Calculated properties

| formula | system | functional | remark | result |
|---|---|---|---|---|
| (101) surface of α-cristobalite SiO2 with a single-silanol density of 4.9 nm⁻² | Ru atom (in C7H9O3Ru; bonded to 3 C, and to 2 O of the surface) of the adsorbed product of the step O-Ru(EtCp)* + O3 → O-Ru(EtCpO3)* (earlier: Ru(EtCp)(dmpd) binds at O-H and loses dmpd as Hdmpd; dmpd = 2,4-dimethylpentadienyl), at a coverage of 0.61/nm² | HSE06 ΔSCF on r2SCAN+rVV10 geometries | its lab check passed, but had no case like this; its calibration, in a metal, may not carry over; the product may have lower forms; about the mean of a spin-split line; less sure for a transition metal in a compound | Ru 3d5/2 core ionization energy (relative to the vacuum level of the surface with no adsorbate, calibrated using one experimental peak) 287.00 eV |
| monoclinic (P21/c) HfO2 with La on 6.25% of the cation sites and P on 6.25% of the cation sites | stress-free, one quasi-random Hf28La2P2O64 cell | r2SCAN+rVV10 | - | average low-frequency dielectric constant at constant strain 18.3; smallest principal value of εr^S (static) 15.3; intermediate principal static κ at fixed strain 17.5; largest principal static εr at constant strain 21.9 |
| reaction ZrCp2Cl* → ZrCp2* + Cl* on Al-terminated D023-ZrAl3(110) | - | harmonic transition-state theory on rev-vdW-DF2 | this method missed its lab check on barriers; the barrier may be far too high, as the path may not begin at the reactant's lowest pose | log10(kf/s⁻¹) at 200 °C 4.0; log10(kf/s⁻¹) at 300 °C 5.5; log10(kf/s⁻¹) at 400 °C 6.5; common logarithm of the rate constant of the back reaction in s⁻¹ per site, at 300 °C and unit coverages 5.7 |
| pristine β-Si3N4(0001) | C atom (bonded to H and 2 C; C-C 1.36 to 1.42 Å; one of 2 alike) of intact adsorbed HfCp(NMe2)3, at a coverage of 0.67/nm² | PBEsol ΔSCF on r2SCAN+rVV10 geometries | its lab check passed, but had no case like this; the surface is metastable, as it has a lower form; partly dissociated, with a bond stretched by over 18%; at best metastable, as a reacted form is lower | C 1s core ionization energy (relative to the vacuum level of the surface with no adsorbate, calibrated using one experimental peak) 289.95 eV |
| amorphous HfO2 with 6.7 F/nm² | ligand transfer F* + GaCl3 → Cl* + GaFCl2, which hands Cl to a top Hf atom (originally bonded to 5 F and 1 O), 1.19 nm² surface cell | rev-vdW-DF2//r2SCAN+rVV10 | r2SCAN+rVV10 missed its lab check on barriers; a higher saddle may lie on the way; a lower path may exist; one patch of a glass that a learned potential made; the barrier may be largely the molecule's release from another site; the surface is metastable, as it has a lower form | activation barrier relative to the adsorbed state 0.75 eV; energy of the transition state relative to the isolated reactants -0.49 eV; activation energy of the reverse reaction, measured from the adsorbed products 0.26 eV |
| perovskite-type SrTiO3/SrZrO3 superlattice with (110) interfaces | period of 1 + 3 cation layers, stress-free P21 structure, a ≤ b in pseudocubic notation | DFT (LDA) | not checked against measurements; the cell is polar, so this may be a frozen ferroelectric's response; omits the quantum motion that keeps real SrTiO3 non-polar | point-charge polarization with formal ionic charges 7.4 μC/cm2 |
| free-standing (101) slab of polar orthorhombic (Pca21) Hf0.5Zr0.5O2 with 8 cation layers | polar along c, Hf and Zr ordered in alternate layers, after adsorption of 1 HCl on each face of the 37 Å² cell | PBEsol on r2SCAN+rVV10 geometries | not checked against measurements | energy of the uncleaved crystal above the bulk monoclinic phase (space group P21/c) 55.2 meV per cation |
| hydroxylated α-Al2O3(0001), with 15.3 bridging OH per nm² | reaction O-H* + Ta(NtBu)(NEt2)3 → O-Ta(NtBu)(NEt2)2* + HNEt2 (first ligand exchange), 1.37 nm² cell | rev-vdW-DF2//r2SCAN+rVV10 | not checked against measurements; includes a rearrangement after desorption | energy required to desorb the gaseous product -0.55 eV |
| Ge(111), with one H on each top Ge atom | etch step (*Ge)GeCl3 + HCl(g) → *GeH + GeCl4(g) (HCl breaking the last Ge-Ge back bond), 1.25 nm² cell | r2SCAN+rVV10 | its k-points omit Γ, so the gap may be too wide | bottom of the slab's unoccupied states relative to vacuum at the end of the step, with any evolved gas removed -3.20 eV |
| elementary step Al(CH3)2Cl* + Ti(CH3)Cl3* → Al(CH3)2Cl2* + Ti(CH3)Cl2* on Al-terminated Al3Ti(110) | - | harmonic transition-state theory on r2SCAN+rVV10//rev-vdW-DF2 | the same calculation in rev-vdW-DF2 missed its lab check on barriers; an adsorbate has partly split; may include the slab's own magnetism; further bonds break past the saddle | log10(kf/s⁻¹) at 200 °C, per site at unit coverages 5.2; log10(kf/s⁻¹) at 300 °C, per site at unit coverages 6.4; log10(kf/s⁻¹) at 400 °C, per site at unit coverages 7.3 |
| polar orthorhombic ZrO2 (space group Pca2_1) with 3.12% of the cations replaced by La and 1.56% of the anions replaced by H | fully relaxed, single Zr31LaO63H SQS | r2SCAN+rVV10 | not checked against measurements | polycrystalline bulk modulus in the Hill approximation 205 GPa; shear modulus (Voigt–Reuss–Hill average) 105 GPa |
| amorphous Ga-Zn oxide (Ga:Zn = 2:1) | O atom (neighbours Ga at 1.82 Å (which has 4 O), Ga at 1.83 Å (4 O), Zn at 2.02 Å (4 O); 2.28 Å from the defect) at an O vacancy (charge +2; the missing O was bonded to 3 Ga; nearest metals Ga at 2.3 Å, Ga at 2.4 Å, Ga at 2.7 Å, Zn at 2.9 Å and Ga at 3.1 Å) | DFT-r2SCAN | such values missed their lab check; a learned potential made the glass; includes a lasting rearrangement of the glass | ¹⁷O quadrupole coupling constant (C_Q) 5.53 MHz; asymmetry parameter η of the electric field gradient tensor 0.74 |
| the reaction Co(Me-amd)2* → Co(CH3NC(CH2)NCH3)(Me-amd)* + H* on Si-terminated CoSi2(111) precovered with 16.1 Si per nm² | 1.49 nm² cell, Me-amd: N,N'-dimethylacetamidinate | r2SCAN+rVV10//rev-vdW-DF2 | the same calculation in rev-vdW-DF2 missed its lab check on clean surfaces' barriers; the clean surface was searched harder than the layer; may be bound too weakly, as this method favours another spin | ΔEa,app (covered − clean), with gas-phase reference states 1.05 eV |
| zinc-blende silicon carbide | silicon-site silver, μ_tot(q = -1) = 2 μB, μ_tot(q = -2) = 1 μB | DFT-r2SCAN | the spin is unsure; one charge would lose its carrier to a band; from an extrapolated curve; such barriers missed their lab check, and real ones can be far lower | Marcus-theory energy barrier to electron capture, initial charge -1 0.07 eV |
| clean (010) face of orthorhombic NiSi (Pnma, shortest axis b) | N atom (in C2H6N; bonded to 2 C, and to Si and Ni of the surface) of reacted Ta(NMe2)5 (split into C8H24N4Ta (on Ni and Si) and C2H6N (on Ni and Si)), at a coverage of 0.44/nm² | PBEsol ΔSCF on r2SCAN+rVV10 geometries | its lab check passed, but had no case like this; the thin slab distorts; the surface is metastable, as it has a lower form; other products may be lower | N 1s core-level binding energy relative to EF (calibrated against one experimental peak) 399.08 eV |
| glassy GeSe2 | one NH3 molecule, at the transition state in the bottleneck of one simulation cell, centered 2.15 Å from the nearest atom of the unperturbed glass, shortest contact H···Se 2.62 Å | r2SCAN+rVV10 | a learned potential made the glass; one of the path's saddles is unconfirmed, so the barrier may be too low; a lower path may be missing | harmonic wavenumber ν̃ of the highest-frequency guest mode in a rigid glass matrix 3560 cm⁻¹; 2nd highest harmonic vibrational wavenumber of the guest in the rigid glass 3540 cm⁻¹; 3rd highest harmonic vibrational wavenumber of the guest in the rigid glass 3420 cm⁻¹; 4th highest guest harmonic frequency in the frozen-host approximation 1620 cm⁻¹; 5th highest guest harmonic frequency in the frozen-host approximation 1610 cm⁻¹; 6th highest guest harmonic frequency in the frozen-host approximation 1080 cm⁻¹ |